We ran HSE06 on NaInPb in P4/nmm, tetragonal and found that its computed band gap with spin-orbit coupling is 0.00 eV.